First-principles data

Calculations on a surface Ga atom (bonded to 4 O, and to 2 O of the adsorbate; 1.9 Å below the adsorbate-free surface's top heavy atom) beside the adsorbed product of the step OH* + HCOOH → O2CH* + H2O on OH-terminated β-Ga<sub>2</sub>O<sub>3</sub>(010) with 5.8 terminal and 5.8 bridging hydroxyls per nm² (0.73 nm⁻² coverage) with PBEsol ΔSCF on r2SCAN+rVV10 geometries (remark: its lab check passed, but had no case like this; the product may have lower forms) yield a core-level Ga 2p3/2 binding-energy shift (relative to the substrate's own line) of 0.17 eV.